Computed values

* hexagonal Mn$_4$C$_2$AsCl (P-6m2, #187): DFT (r2SCAN) calculated band-gap energy 0.00 eV
* tetragonal perovskite NaTaO$_3$: HSE06@PBE calculated band-gap energy 4.13 eV [experiment: NaTaO3 (perovskite): band gap = 4.0 eV (undoped photocatalyst)]
* trigonal In$_2$NSb (P3m1, #156): DFT (PBE) E$_f$ 0.33 eV per atom
* monoclinic MgIn$_2$S$_2$Se$_2$ (C2, #5): DFT (PBEsol) average nearest-neighbor distance at the 4-coordinate In site 2.536 Å
* CuZnSSe (P3m1): SevenNet-l3i5 (machine-learned potential) mean atomic volume 20.4 A^3/atom
* rhombohedral RhCo (R-3m, #166): PET-OMat-S (machine-learned potential) mean atomic volume 12.7 A^3/atom
* rhombohedral Mg$_5$Hg$_3$S$_4$Se$_4$ (R3m, #160), (0001)-plane biaxial strain: -1.5%: DFT (PBE) lattice strain Δd/d$_0$ of the (0001) planes 1.216 %
* tetragonal MnAgAl$_4$ (I4/mmm, #139): optB88-vdW DOS within ~0.2 eV of E$_F$ 0.424 states/eV per atom, highest spin moment of any atom 1.311 μB
* monoclinic ordered Hf$_{0.25}$Zr$_{0.75}$O$_2$ (C2/c, #15): DFT (PBE) (remark: doubtful: it includes the strain energy of another functional's geometry) E$_f$ -3.55 eV per atom
* zincblende CuCl (F-43m, #216), (110)-plane biaxial strain: +1.5%: PBE+D3(BJ) minimum optical phonon frequency ω$_{min}$ at the Γ point (imaginary modes negative) 147.1 1/cm
* Ba3HfTi2O9 (Pmm2): MACE-MPA-0 (machine-learned potential) E$_f$ -3.32 eV per atom
* CsCl-type PdMg: DFT (PBEsol) lattice constant a 3.145 Å, density 6.979 g cm⁻³, mean distance to the closest neighbouring atom 2.724 Å, minimum distance from Pd to any other atom 2.724 Å [experiment: a = 3.17 Å (B2)]